DFT results

* α-N (space group No. 205), at 1.5 GPa: r²SCAN+D3(BJ) (remark: doubtful: the pseudopotential, basis or grid may have caused an error) m_e* 1.37 m_0
* NbBiO4 (space group No. 63): DFT (r2SCAN) m_e* 0.79 m_0
* VCuF6 (space group No. 148): hybrid DFT (HSE06) m_e* 2.28 m_0
* WSe2 (space group No. 187), +1.5% biaxial strain in the (0001) plane: r²SCAN+D3(BJ) m_e* 0.46 m_0
* Hg2Zn2STe3 (space group No. 156): hybrid DFT (HSE06) m_e* 0.06 m_0
* LuHfNO2 (space group Imma): DFT (PBEsol) m_e* 0.35 m_0
* MoSnNa2N4 (space group No. 82): DFT (LDA) m_e* 0.51 m_0
* K2Mg2SbBi (space group No. 99): DFT (LDA) m_e* 0.10 m_0
* TiGe2O6 (space group P-31m), on the lattice of ZrGe2O6: DFT (PBEsol) m_e* 1.33 m_0
* C6H13ClN2 (space group No. 36): rev-vdW-DF2 m_e* 1.19 m_0
* GeH2Cl2 (space group No. 12): hybrid DFT (HSE06) m_e* 0.52 m_0
* InSbSe3 (space group No. 156): DFT (LDA) (remark: doubtful: the gap is so narrow that the bands may be inverted) m_e* 0.24 m_0
* Ta2GaInO8 (space group No. 8): DFT (r2SCAN) (remark: doubtful) m_e* 2.58 m_0
* SnCaSb2O8 (space group No. 12), on the lattice of SrSnSb2O8: DFT (PBEsol) m_e* 0.31 m_0
* C6H4BCl3N2Se (space group C2/m), at 6 GPa: rVV10 m_e* 2.27 m_0
* PtHfSr2O6 (space group No. 225), at 10 GPa: TASK (remark: doubtful) m_e* 0.42 m_0
* TaRb3Te4 (space group No. 217), +1.2% biaxial strain in the (001) plane: hybrid DFT (HSE06) m_e* 0.81 m_0
* Mo2W2Se3Te5 (space group No. 156), -4.5% biaxial strain in the (0001) plane: r²SCAN+rVV10 m_e* 0.43 m_0
* Sn4AtI7 (space group No. 8): optB86b-vdW m_e* 0.30 m_0
* GaB4As3PSb (space group P1), at 3 GPa: hybrid DFT (HSE06) (remark: doubtful) m_e* 0.29 m_0
* Cd5SeTe4 (space group No. 82): r²SCAN+D3(BJ) m_e* 0.09 m_0
* YbVO4 (space group I41/amd): DFT (r2SCAN) m_e* 1.19 m_0
* C14H14N4O6 (space group No. 2), at 0.5 GPa: rVV10 m_e* 3.85 m_0
* Sb2S3 (space group No. 167), at 1.5 GPa: GLLB-SC (remark: doubtful) m_e* 0.31 m_0